Simulation summary

crystal  space group  case  method  remark  result
Si2ON2  Cmc2_1  oxygen-site phosphorus, with the pure elements as reservoirs  HSE06 hybrid DFT  not checked against measurements  formation energy for E_F in the middle of the band gap 6.62 eV; defect charge state q (E_F at midgap) -1 e; formation energy at the VBM for charge state +3 4.68 eV; formation energy at the VBM for charge state +2 5.22 eV; formation energy at the VBM for charge state +1 5.76 eV; formation energy at the VBM for charge state 0 6.96 eV
orthorhombic Sb2Se3  Pnma  antimony-site arsenic, on the 4c site with 5 Se neighbours at a mean 2.84 Å, with the pure elements as reservoirs  r²SCAN+rVV10 with HSE06 band edges  not checked against measurements  formation energy for E_F in the middle of the band gap 0.49 eV; defect charge state q (E_F at midgap) 0.00 e
alpha-quartz GeO2  -  magnesium interstitial, with the pure elements as reservoirs  rev-vdW-DF2 with HSE06 band edges  a lower state may be missing; not checked against measurements  formation energy for E_F in the middle of the band gap -3.85 eV; defect charge state q (E_F at midgap) 2 e
InAs  -  indium-site gadolinium, with the pure elements as reservoirs  rev-vdW-DF2 with HSE06 band edges  the guest's 4f shell is frozen; not checked against measurements  formation energy for E_F in the middle of the band gap -0.90 eV; defect charge state q (E_F at midgap) 0.00 e